First-principles data

We ran r2SCAN on Ba2CaS3 (space group P-3m1) and found that its bulk modulus is 49 GPa.

We ran rSCAN on GeSnZr4 (space group Imma) and found that its density of states within about 0.4 eV of the Fermi level is 0.738 states/eV per atom.

When NbNi (space group Cmcm) is calculated with PBEsol, the lowest optical phonon at the zone centre (negative if imaginary) is 129.4 cm⁻¹.

When Cl6KV (space group F-43m) is calculated with PET-MAD-S 1.6 (machine-learned potential), the volume is 28.3 Å³/atom.

We ran MACE-MPA-0 (machine-learned potential) on Al2CuNi3Ti2 (space group P-4m2) and found that its volume is 13.0 Å³/atom.

When Pt3Rh (space group Pm-3m) is calculated with LDA, the lowest optical phonon at the zone centre (negative if imaginary) is 134.0 cm⁻¹.

We ran LDA on OsGe (space group P213) and found that its volume is 14.4 Å³/atom.

When alpha-Ge3N4 (uniaxially strained by +2.4% along [11-20], zero transverse strain) is calculated with PBEsol0, the computed band gap is 4.17 eV.

We ran PBEsol on In6AlAs6Sb (space group R3m) (at 1 GPa) (remark: without LO-TO splitting) and found that its highest zone-center phonon frequency is 350 cm-1.

When GaInO4Zn (space group R3m) (-1% (0001) biaxial strain) is calculated with optPBE-vdW, the energy relative to the unstrained cell is 2.162 meV/atom and the mean in-plane stress, positive in tension is -2.682 GPa.

When Cs2TlInTe2 (space group Pm) is calculated with PBEsol, the mean electronic relative permittivity is 7.438 and the long-wavelength refractive index (mean over directions) is 2.727.

When In2AlP2As (space group P3m1) is calculated with RS-DDH, the computed smallest direct gap is 1.578 eV.